Task: estimate the ωB97X-D3(BJ) result for gaseous MoCl2Br3 (name: tribromodichloromolybdenum).
Answer: Hirshfeld charge on the Mo atom 0.57 e, least positive Hirshfeld charge on one Cl atom -0.17 e, most positive Hirshfeld charge on one Cl atom -0.03 e, least positive Hirshfeld charge on one Br atom -0.14 e, most positive Hirshfeld charge on one Br atom -0.12 e and Hirshfeld spin population on the Mo atom 0.83

Q: What does LAK with a full core hole on r2SCAN geometries give for an O atom (of a hydroxyl; neighbours Ga at 1.89 Å (which has 4 O), Zn at 2.15 Å (5 O); H at 0.967 Å; 0.97 Å from the defect) at interstitial H (charge +1; as a hydroxyl; nearest metals Ga at 2.3 Å, Zn at 2.6 Å, Ga at 2.9 Å, In at 3.1 Å and Ga at 3.2 Å) in amorphous mixed oxide of indium, gallium and zinc in the atomic proportions 2:2:1 (broadening of 1 eV, energy axis shifted so the ZnO peak matches experiment) (remark: not checked against measurements; a learned potential made the glass; includes a lasting rearrangement of the glass)?
A: The peak cross-section of the O K-edge absorption (1st of 2 peaks) is 1.42 Mb and the peak cross-section of the O K-edge absorption (2nd of 2 peaks) is 0.79 Mb.

Task: estimate the DD-RSH-CAM result for argon at an interstitial site in B-O₅Ta₂ (remark: this charge state isn't settled).
Answer: distance from the Ar atom to its nearest neighbour, O (charge +4) 2.54 Å, distance from the Ar atom to its nearest neighbour, O (charge +3) 2.56 Å, distance from the Ar atom to its nearest neighbour, O (charge 0) 2.34 Å and distance from the Ar atom to its nearest neighbour, O (charge -1) 2.34 Å

Task: estimate the RPBE result for Ru migration by the vacancy mechanism in Cu (Fm-3m) (path: the lowest for long-range travel, on Cu's site, paired with a vacancy of Cu) (remark: a rival form or path lies close; the same calculation in PBEsol missed its lab check).
Answer: lowest principal value of the saddle's elastic dipole less the ground state's orientation average (positive if it expands the crystal) -4.4 eV, middle principal value of the saddle's elastic dipole less the ground state's orientation average (positive if it expands the crystal) 0.0 eV and highest principal value of the saddle's elastic dipole less the ground state's orientation average (positive if it expands the crystal) 5.0 eV

Task: estimate the harmonic transition-state theory on r2SCAN+rVV10//rev-vdW-DF2 result for the reaction NH2NH* → NH2* + NH* on Ir(111) (remark: the same calculation in rev-vdW-DF2 missed its lab check on barriers).
Answer: log10 of the forward rate constant in s⁻¹ (200 °C) 6.4, log10 of the forward rate constant in s⁻¹ (300 °C) 7.7, log10 of the forward rate constant in s⁻¹ (400 °C) 8.6 and log10 of the backward rate constant in s⁻¹ (300 °C, per site at unit coverages) -2.8

Task: estimate the harmonic transition-state theory on r2SCAN+rVV10//rev-vdW-DF2 result for the reaction SiH3SiH* → SiH3* + SiH* on Si/Ti-terminated C54-TiSi2(131) (axes a < b < c) (remark: the same calculation in rev-vdW-DF2 missed its lab check on barriers; an adsorbate has partly split).
Answer: log10 of the forward rate constant in s⁻¹ (200 °C) 11.8, log10 of the forward rate constant in s⁻¹ (300 °C) 11.9 and log10 of the forward rate constant in s⁻¹ (400 °C) 12.0

Q: What does GGA-PBEsol give for the a fault with a vector of about [0.43 -0.36 0.5], which began as the Al-rich antiphase boundary on (2 1 0) with displacement vector 1/2[1 -1 1] in CsCl-type IrAl (remark: not checked against measurements; it slid to another displacement vector as it relaxed)?
A: The antiphase boundary energy (at the chemical potential of elemental Al) is 0.673 J/m².

Q: What does r²SCAN give for tetragonal (P42/nmc) HfO2 with Gd on 6.25% of the cation sites, Sc on 6.25% of the cation sites and compensating vacancies on 3.12% of the O sites (stress-free, one quasi-random Hf28Gd2Sc2O62 cell) (remark: the same calculation in r2SCAN+rVV10 missed its lab check; the tetragonal cell is distorted, and is tetragonal only on average)?
A: The energy relative to the polar Pca21 phase is -6.0 meV per formula unit.

Task: estimate the B2GP-PLYP-D3(BJ)//ωB97X-D3(BJ) result for the gas-phase dissociation BEt2Cl → BEt2 + Cl (remark: not checked against measurements).
Answer: bond dissociation energy at 0 K 5.29 eV

Q: What does RPBE on rescaled r2SCAN geometries (VASP) give for Ti_Ru at the (111) intrinsic stacking fault in Ru (Fm3̄m, No. 225) (bulk site taken as the zero of energy) (remark: not checked against measurements)?
A: The site energy (1.1 Å from the fault's middle, in hexagonal stacking) is 0.140 eV, the site energy (3.2 Å from the fault's middle, in cubic stacking) is 0.018 eV and the site energy (5.4 Å from the fault's middle, in cubic stacking) is -0.062 eV.

Q: What does r2SCAN + transition-state theory with r2SCAN vibrations give for the Si vacancy on Rh/Si-terminated MnP-type RhSi(101) (top atoms shifted to the lowest form found in the cut's own cell) (remark: this method missed its lab check on pure metals' adatoms; uses lower magnetic states in which it wasn't relaxed)?
A: The log10 of the defect's own diffusion coefficient in cm²/s at 300 °C (along [010]) is -7.5, the log10 of the surface mass-transport diffusivity δD in cm³/s at 100 °C (along [010], stoichiometric crystal) is -30.2, the log10 of the surface mass-transport diffusivity δD in cm³/s at 300 °C (along [010], stoichiometric crystal) is -23.4 and the log10 of the surface mass-transport diffusivity δD in cm³/s at 400 °C (along [010], stoichiometric crystal) is -21.5.

Task: estimate the GGA-PBEsol result for a two-dimensional α-type In₂Se₃ monolayer (at -1% biaxial strain, in a form with sixfold metals and the middle anion moved towards a lower metal, on the polar form's lattice) (remark: not checked against measurements).
Answer: energy relative to the polar form -23.99 meV per 5-atom cell

Q: What does ωB97X-D3(BJ) give for gaseous BMe2(iPr) (name: isopropyldimethylborane)?
A: The zero-point energy is 4.668 eV.

Q: What does HSE06-D3(BJ)//r2SCAN+rVV10 give for a neutral Ga atom on Si's site in clean Si(111)-2×2 with adatoms (1.54 nm² cell) (remark: r2SCAN+rVV10 missed its lab check; the reference has a trapped carrier, so it depends on that one's depth)?
A: The segregation energy from the sixth atomic layer to an adatom's place (negative if favourable) is -1.19 eV, the segregation energy from the sixth atomic layer to the top atomic layer (a site that bears an adatom) (negative if favourable) is -0.83 eV, the segregation energy from the sixth atomic layer to the top atomic layer (a threefold site) (negative if favourable) is -0.75 eV, the segregation energy from the sixth atomic layer to the second atomic layer (negative if favourable) is -0.46 eV and the segregation energy from the sixth atomic layer to the third atomic layer (negative if favourable) is -0.39 eV.

Q: What does a collision-limit estimate on PBE0-D3(BJ) give for the gas-phase reaction Sc(NiPr2)3 → Sc(NiPr2)2 + NiPr2 (remark: not checked against measurements)?
A: The log10 of an upper bound on the high-pressure rate constant in s⁻¹ (200 °C) is -18.2, the log10 of an upper bound on the high-pressure rate constant in s⁻¹ (300 °C) is -11.3 and the log10 of an upper bound on the high-pressure rate constant in s⁻¹ (400 °C) is -6.4.

Q: What does HSE06//r2SCAN+rVV10 give for the removal of one surface atom as SiF4(g) on 4H-SiC(0001), with one H on each top Si atom, after replacing 9.2 H per nm² by F (0.98 nm² cell) (remark: not checked against measurements; a rebuilt layer, which a real surface needn't reach; an upper bound; on the hexagonally stacked one of this polytype's two terraces)?
A: The removal energy (at the easiest site found, with any ligands taken from the surface) is 8.60 eV.